Calculations on a (11$\bar{2}$0)-oriented MoAlN$_2$ surface (P3m1) (film thickness 6.0 Å) with SevenNet-l3i5 (machine-learned potential) yield a surface energy of 1.20 J/m^2.
Calculations on the (010) surface of AgH3NBr (P21/m) (11.8 Å film) with r2SCAN+D3(BJ)-ATM yield a surface energy of 0.20 J/m^2.
With HSE, we obtain for the (100) surface of Ni6SnTeSe (I4mm) (3.7 Å film) (remark: doubtful: it includes the strain energy of another functional's geometry) a surface energy of 1.25 J/m^2.
With HSEsol, we obtain for a (1 1 0)-oriented Fe$_5$Co$_4$Ni surface (P4/m) (film thickness 8.8 Å) (remark: doubtful: it includes the strain energy of another functional's geometry) a surface energy of 3.00 J/m^2.
Calculations on the (010) surface of ScTiGe4 (Amm2) (9.3 Å film) with HSE (remark: doubtful: it includes the strain energy of another functional's geometry) yield a surface energy of 1.62 J/m^2.
Calculations on a (0 0 1)-oriented KAlS$_2$ surface (C2/c) (film thickness 10.1 Å) with LDA (remark: doubtful: it includes the strain energy of another functional's geometry) yield a surface energy of 0.65 J/m^2.
With r²SCAN, we obtain for a (0001)-oriented Rh$_2$Pd$_3$ surface (R$\bar{3}$m) (film thickness 11.1 Å) a surface energy of 2.63 J/m^2.
Calculations on a (0 0 1)-oriented AuInTe$_2$ surface (I$\bar{4}$2m) (film thickness 20.7 Å) with MACE-MPA-0+D3(BJ) (machine-learned potential) yield a surface energy of 0.26 J/m^2.
Calculations on a (1 1 0)-oriented CrNi$_5$Zn$_4$ surface (P4/mmm) (film thickness 3.6 Å) with MACE-MPA-0 (machine-learned potential) yield a surface energy of 1.63 J/m^2.
With EAM (force field), we obtain for a (1 1 0)-oriented TaCoNiAl surface (F$\bar{4}$3m) (film thickness 4.2 Å) a surface energy of 1.49 J/m^2.
With GGA-PBEsol, we obtain for a (11$\bar{2}$0)-oriented WCo surface (R$\bar{3}$m) (film thickness 8.0 Å) a surface energy of 2.83 J/m^2.
Calculations on a (10$\bar{1}$0)-oriented Pt$_3$Cu$_2$ surface (P$\bar{3}$m1) (film thickness 9.4 Å) with HISS (remark: doubtful: it includes the strain energy of another functional's geometry) yield a surface energy of 2.16 J/m^2.
With GGA-PBEsol, we obtain for the (010) surface of YAsS (Pnma) (9.4 Å film) a surface energy of 1.34 J/m^2.
With PET-OMAD-S (machine-learned potential), we obtain for a (11$\bar{2}$0)-oriented NbW$_4$Mo surface (P3m1) (film thickness 9.0 Å) a surface energy of 3.22 J/m^2.
With optB88-vdW, we obtain for a (1 0 0)-oriented Ca$_6$AuAg surface (I4/mmm) (film thickness 13.0 Å) (remark: doubtful: it includes the strain energy of another functional's geometry) a surface energy of 0.61 J/m^2.
Calculations on the (11-20) surface of Zr2TiVC4 (R3m) (4.7 Å film) with PET-MAD-S 1.6 (machine-learned potential) yield a surface energy of 3.47 J/m^2.
With GGA-PBEsol, we obtain for a (0 0 1)-oriented IrBiP surface (P2$_1$/c) (film thickness 5.9 Å) a surface energy of 1.18 J/m^2.
Calculations on the (100) surface of MgRu2Ge2 (I4/mmm) (8.4 Å film) with HSE (remark: doubtful: it includes the strain energy of another functional's geometry) yield a surface energy of 1.84 J/m^2.
Calculations on a (10$\bar{1}$0)-oriented Hf$_6$NiSe$_2$ surface (P$\bar{6}$2m) (film thickness 19.0 Å) with HSE (remark: doubtful: it includes the strain energy of another functional's geometry) yield a surface energy of 1.31 J/m^2.
Calculations on a (0 1 0)-oriented monoclinic wolframite-type CuWO$_4$ surface (P2/c) (film thickness 5.5 Å) with HSE (remark: not the ground state) yield a surface energy of 0.26 J/m^2.
Calculations on a (1 0 0)-oriented CaGa$_4$ surface (I4/mmm) (film thickness 13.0 Å) with BEEF-vdW (remark: doubtful: it includes the strain energy of another functional's geometry) yield a surface energy of 0.54 J/m^2.
With HISS, we obtain for a (11$\bar{2}$0)-oriented Mg$_6$Ir$_2$Ag surface (P$\bar{3}$m1) (film thickness 6.8 Å) (remark: doubtful: it includes the strain energy of another functional's geometry) a surface energy of 1.17 J/m^2.
Calculations on a (11$\bar{2}$0)-oriented HfNb$_2$WN$_4$ surface (P$\bar{6}$m2) (film thickness 5.9 Å) with PET-OMat-S (machine-learned potential) yield a surface energy of 1.79 J/m^2.
With MACE-MPA-0 (machine-learned potential), we obtain for a (1 1 0)-oriented V$_3$Ir surface (Fm$\bar{3}$m) (film thickness 4.2 Å) a surface energy of 2.39 J/m^2.